DFT results

PBEsol run on Li2FeCoO4 (space group I-4m2) finished: mean density of states in a window of roughly ±0.2 eV centred on E_F = 0.625 states/eV per atom, spin polarization near E_F = -53.48 %, relative energy E_rel (reference: C2/m structure) = 25.47 meV atom⁻¹
MACE-MPA-0 (machine-learned potential) run on Ag6AlPb (space group Pmm2) finished: lowest Γ-point phonon frequency excluding acoustic modes (imaginary reported as negative) = 38.18 cm-1
r²SCAN run on ordered Ta0.2Nb0.8N (space group P-6m2), (11-20)-plane biaxial strain: +2.4%, cell clamped out of plane finished: half-trace of the in-plane stress tensor (compression negative) = 18.47 GPa
EAM (force field) run on CoNi2Cu2 (space group R-3m), -1.5% (0001) biaxial strain finished: E(ε) − E(0) = 5.587 meV atom⁻¹, half-trace of the in-plane stress tensor (compression negative) = -5.469 GPa